DFT results

Crystal  Space group  System  Functional  Remark  Formation energy [eV]
NaCl-type NaI  -  V_I⁰, 32-atom cell, Na-rich  DFT (r2SCAN)  -  0.82
Sn₂Si₄CGe₅  No. 1  V_Ge⁰ (site 2 of 5), 24-atom cell, from the pure elements  DFT (r2SCAN)  doubtful  1.63
Zr₃NbC₄  No. 166  V_C⁰ (next to 6 Zr), 32-atom cell, from the pure elements  DFT-PBE  -  1.12
ZnGePAs  R3m  neutral F interstitial, 28-atom cell, from the pure elements  DFT-PBEsol  -  -1.54
BaPbSn2O6  Amm2  neutral Pb-on-Sn antisite, 30-atom cell, from the pure elements  DFT-PBE  -  2.67
SrZn₁₃  No. 226  V_Zn⁰ (12-fold site), 28-atom cell, Sr-rich  DFT-PBE  doubtful: it includes the strain energy of another functional's geometry  0.25
In2PAs  P-4m2  neutral In-on-P antisite, 32-atom cell, from the pure elements  DFT-PBE  -  2.17
ordered Si₀.₅Ge₀.₂₅Sn₀.₂₅  No. 156  Si_Sn⁰, 36-atom cell, from the pure elements  r2SCAN+rVV10  doubtful: it includes the strain energy of another functional's geometry  -0.38
SnSi5C6  P3m1  neutral H interstitial, 36-atom cell, from the pure elements  MACE-MPA-0 (machine-learned potential)  -  0.86
ferroelectric orthorhombic ZrO₂  -  V_Zr⁰, 24-atom cell, O-rich  DFT (r2SCAN)  doubtful: it includes the strain energy of another functional's geometry  5.75
ordered Ti₂Ga₀.₅Al₀.₅C  No. 187  Ti_Al⁰, 32-atom cell, from the pure elements  SevenNet-l3i5 (machine-learned potential)  -  0.89
ordered Sn₀.₇₅Si₀.₂₅C  No. 215  Oᵢ⁰, 32-atom cell, from the pure elements  DFT-PBE  -  -0.70
LuScSi2O7  C2  neutral O vacancy (site 3 of 4), 33-atom cell, from the pure elements  MACE-MPA-0+D3(BJ) (machine-learned potential)  -  5.95
HgS  No. 186  V_Hg⁰ (site 3 of 3), 36-atom cell, S-rich  PBE+D4  doubtful: it includes the strain energy of another functional's geometry  2.28
ZnIn₆GeN₈  No. 156  V_N⁰ (site 2 of 4), 32-atom cell, from the pure elements  DFT-PBE  -  1.73
ordered In₀.₅Ga₀.₂₅Al₀.₂₅N  No. 82  In_Ga⁰, 32-atom cell, from the pure elements  DFT-PBE  doubtful: it includes the strain energy of another functional's geometry  1.76